With r2SCAN ΔSCF on r2SCAN+rVV10 geometries, we obtain for a surface W atom (bonded to H and 10 W; level with the adsorbate-free surface's top heavy atom) beside intact adsorbed Ta(NMe2)5 on clean W(110) (surface coverage 0.88 nm⁻²) (remark: its lab check passed, but had no case like this; partly dissociated, with a bond stretched by over 18%; at best metastable, as a reacted form is lower) an E_B(W 4f7/2) (E_F = 0, calibrated to one experimental line) of 31.12 eV, a W 4f7/2 binding energy shift relative to the substrate peak of -0.27 eV, an initial-state W 4f7/2 chemical shift referenced to the substrate signal of -0.11 eV and a W 4f7/2 final-state shift vs. the substrate line of -0.16 eV.
With RPBE ΔSCF on r2SCAN+rVV10 geometries, we obtain for a W atom (in F5W; bonded to 5 F, and to O of the surface) of the adsorbed product of the step WF6 → WF5* + F* on Ru(0001) with a quarter monolayer of atomic oxygen adsorbed at hcp hollows in a (2×2) arrangement (surface coverage 0.99 nm⁻²) (remark: its lab check passed, but had no case like this; its calibration, in a metal, may not carry over; the product may have lower forms; less sure for a transition metal in a compound) an E_B(W 4f7/2) (E_F = 0, calibrated to one experimental line) of 34.32 eV.